Calculated properties

LDA predicts that an isolated sheet of monoclinic BiVP₂Br₂ in Pm (1L nanosheet) has a maximum spin magnetic moment on a single atom of 0.000 μ_B.

r2SCAN+rVV10 gives a tungsten dopant on a chromium site in hexagonal Rb₃Cr₂Cl₉ in P6₃/mmc (1 of 4 replaced) a maximum spin magnetic moment on a single atom of 2.636 μ_B.

LDA predicts that trigonal Ni₂SbPS₆ in P31m has a maximum spin magnetic moment on a single atom of 0.307 μ_B.

r2SCAN gives a neutral Ge vacancy in GeSi2O6 in C2 (36-atom cell) (remark: doubtful) a maximum spin magnetic moment on a single atom of 0.798 μ_B.

LDA (VWN) predicts that an isolated sheet of orthorhombic CrOCl in Pmmn (2L) has a maximum spin magnetic moment on a single atom of 2.607 μ_B.

r2SCAN predicts that orthorhombic CsGdCdTe₃ in Cmcm has a maximum spin magnetic moment on a single atom of 7.017 μ_B.

rVV10 gives triclinic MnSb₂F₁₂ in P1̄ a maximum spin magnetic moment on a single atom of 4.145 μ_B.

LDA predicts that tetragonal Li₆VBr₈ in I4/mmm has a maximum spin magnetic moment on a single atom of 2.457 μ_B.

r2SCAN predicts that a (010)-oriented surface of orthorhombic Na₂MnCl₄ in Pbam (slab thickness = 17.6 Å) has a maximum spin magnetic moment on a single atom of 4.395 μ_B.

mBJ predicts that rhombohedral CrF₃ in R3̄c has a maximum spin magnetic moment on a single atom of 2.767 μ_B. Experimentally, CrF3 (R-3c) has an ordered moment of 3 μB (for Cr, 4.2 K).

PBE predicts that P substituting for C in a sheet of C (1 in 32) (remark: doubtful: the result may have an error that comes from the set-up or the analysis) has a maximum spin magnetic moment on a single atom of 0.057 μ_B.

r2SCAN gives neutral titanium on the magnesium site (4-fold site) in monoclinic ordered Mg₂Hf₀.₅Ti₀.₅O₄ in C2/m (supercell of 28 atoms) a maximum spin magnetic moment on a single atom of 0.585 μ_B.